DFT results

crystal & space group & system & theory & remark & result \\
\hline
LaAl$_3$C$_3$ & P6$_3$/mmc & at 9 GPa & rev-vdW-DF2 & - & density of states within about 0.4 eV of the Fermi level 0.196 states/eV per atom \\
W$_3$TiS$_4$Te$_4$ & Pm & - & PBE+D3(BJ) & - & density of states within about 0.4 eV of the Fermi level 0.441 states/eV per atom \\
RuMo$_2$Pd & P4/mmm & on the lattice of RuFe2Pd & DFT-PBE & - & density of states within about 0.4 eV of the Fermi level 1.291 states/eV per atom \\
Mo$_3$Ru$_3$Al$_5$ & Cm & -1.2% biaxial strain in the (001) plane & DFT-PBE & - & density of states within about 0.4 eV of the Fermi level 0.718 states/eV per atom \\
NbWMo$_2$S$_8$ & Cm & at 4.5 GPa & PBE+D3(BJ) & doubtful & density of states within about 0.4 eV of the Fermi level 0.236 states/eV per atom \\
Ta$_2$Nb$_2$VMoN$_6$ & P-6 & +2% uniaxial strain along [0001] & DFT-PBEsol & - & density of states within about 0.4 eV of the Fermi level 0.357 states/eV per atom; energy relative to the unstrained cell 7.003 meV/atom; uniaxial stress, positive in tension 10.44 GPa \\
TaCrN$_2$ & P3m1 & spins ferromagnetic & SCAN & - & density of states within about 0.4 eV of the Fermi level 0.416 states/eV per atom; spin polarisation near the Fermi level 4.37 %; largest spin moment on one atom 1.873 μB \\
AuAg2Cu2In7 & P2 & at 4 GPa & LAK & - & density of states within about 0.4 eV of the Fermi level 0.334 states/eV per atom \\
NbWMo$_2$Se$_8$ & P3m1 & -2% biaxial strain in the (0001) plane & rev-vdW-DF2 & - & density of states within about 0.4 eV of the Fermi level 0.241 states/eV per atom \\
Ti$_3$Mo$_3$Cu$_7$ & R3m & - & r2SCAN+rVV10 & - & density of states within about 0.4 eV of the Fermi level 0.976 states/eV per atom \\
LaIr$_3$GeSi & P6/mmm & -3% biaxial strain in the (0001) plane & DFT-PBEsol & doubtful & density of states within about 0.4 eV of the Fermi level 0.322 states/eV per atom \\
Cd$_3$MnO$_4$ & Pm-3m & -4.5% uniaxial strain along [001], other dimensions held & DFT-PBE & - & density of states within about 0.4 eV of the Fermi level 0.058 states/eV per atom; largest spin moment on one atom 4.514 μB \\
Lu$_2$Ni$_3$Si$_5$ & Ibam & -1% uniaxial strain along [010] & DFT-PBE & - & density of states within about 0.4 eV of the Fermi level 0.276 states/eV per atom; energy relative to the unstrained cell 0.723 meV/atom; uniaxial stress, positive in tension -1.605 GPa \\
In$_4$ScSbAs$_5$N & P3m1 & - & DFT-r2SCAN & - & density of states within about 0.4 eV of the Fermi level 0.151 states/eV per atom \\
HfMo$_2$N$_3$ & P-6m2 & -2.4% biaxial strain in the (0001) plane & DFT-PBEsol & - & density of states within about 0.4 eV of the Fermi level 0.375 states/eV per atom; energy relative to the unstrained cell 24.61 meV/atom; mean in-plane stress, positive in tension -16.27 GPa \\
SnSi$_5$C$_4$Ge$_2$ & P3m1 & +2.4% uniaxial strain along [1-100], other dimensions held & GFN1-xTB (tight binding) & - & density of states within about 0.4 eV of the Fermi level 0.110 states/eV per atom; energy relative to the unstrained cell 5.346 meV/atom; uniaxial stress, positive in tension 4.714 GPa \\
PbGe$_5$C$_2$ & P3m1 & at 1.5 GPa & DFT-r2SCAN & - & density of states within about 0.4 eV of the Fermi level 0.169 states/eV per atom \\
AuCuSn$_2$ & P3m1 & -1.2% biaxial strain in the (0001) plane & DFT-PBEsol & - & density of states within about 0.4 eV of the Fermi level 0.326 states/eV per atom; energy relative to the unstrained cell 3.647 meV/atom; mean in-plane stress, positive in tension -2.147 GPa \\
Si8C7Ge & Pm & +1% biaxial strain in the (001) plane & DFT-r2SCAN & - & density of states within about 0.4 eV of the Fermi level 0.072 states/eV per atom \\
Ti$_2$V$_2$AlN$_3$ & P6$_3$mc & at 12 GPa & DFT (LDA) & - & density of states within about 0.4 eV of the Fermi level 0.548 states/eV per atom \\
InLiO & P4/mmm & - & DFT-PBE & - & density of states within about 0.4 eV of the Fermi level 0.174 states/eV per atom \\
TaWC2 & R-3m & - & DFT-PBEsol & - & density of states within about 0.4 eV of the Fermi level 0.406 states/eV per atom \\
CsRbW4O12 & F-43m & - & DFT (LDA) & - & density of states within about 0.4 eV of the Fermi level 0.503 states/eV per atom \\
NbMo$_3$Se$_8$ & Imm2 & - & GFN1-xTB (tight binding) & - & density of states within about 0.4 eV of the Fermi level 0.320 states/eV per atom \\
MoCrB$_4$ & P6/mmm & +2.25% uniaxial strain along [1-100] & rSCAN & - & density of states within about 0.4 eV of the Fermi level 0.280 states/eV per atom; largest spin moment on one atom 2.454 μB \\
Mn$_3$Co$_2$IrGe$_6$ & Cmmm & - & AM05 & - & density of states within about 0.4 eV of the Fermi level 0.658 states/eV per atom; spin polarisation near the Fermi level 4.13 %; largest spin moment on one atom 1.939 μB \\
InMn$_2$AlSn$_2$ & P4mm & spins alternating (001) planes & DFT-PBE & - & density of states within about 0.4 eV of the Fermi level 0.595 states/eV per atom; largest spin moment on one atom 2.960 μB; energy relative to the ferromagnetic start -10.29 meV per Mn atom \\
Ag$_5$CuSn$_2$ & Pm & +1% uniaxial strain along [010] & DFT-r2SCAN & - & density of states within about 0.4 eV of the Fermi level 0.259 states/eV per atom; energy relative to the unstrained cell 0.557 meV/atom; uniaxial stress, positive in tension 0.714 GPa \\
WTiO$_4$ & P2$_1$/c & +2% uniaxial strain along [100], other dimensions held & DFT-PBE & - & density of states within about 0.4 eV of the Fermi level 0.568 states/eV per atom; energy relative to the unstrained cell 4.437 meV/atom; uniaxial stress, positive in tension 6.633 GPa \\
W$_2$HfSnS$_8$ & C2/m & - & DFT (LDA) & - & density of states within about 0.4 eV of the Fermi level 0.407 states/eV per atom \\
TaWMo2S8 & Imm2 & +3.6% biaxial strain in the (010) plane & GFN1-xTB (tight binding) & - & density of states within about 0.4 eV of the Fermi level 0.304 states/eV per atom \\
TaNbW2S8 & Pmm2 & +4.5% biaxial strain in the (010) plane & PBE+D3(BJ) & doubtful & density of states within about 0.4 eV of the Fermi level 0.398 states/eV per atom \\